With r²SCAN+rVV10, we obtain for PdTeSe4 (C2/m) (remark: metallic, and in good metals electrons carry most of the heat) a bulk over shear modulus of 1.33, a longitudinal sound speed of 2.80 km/s, a transverse sound speed of 1.72 km/s, a mean sound speed of 1.89 km/s, a Debye temperature of 193 K and a minimum lattice thermal conductivity of 0.41 W/(m K).

With r²SCAN, we obtain for ZnCu3Zr8 (P4/mmm) (remark: metallic, and in good metals electrons carry most of the heat) a bulk over shear modulus of 2.45, a longitudinal sound speed of 4.96 km/s, a transverse sound speed of 2.55 km/s, a mean sound speed of 2.86 km/s, a Debye temperature of 315 K and a minimum lattice thermal conductivity of 0.77 W/(m K).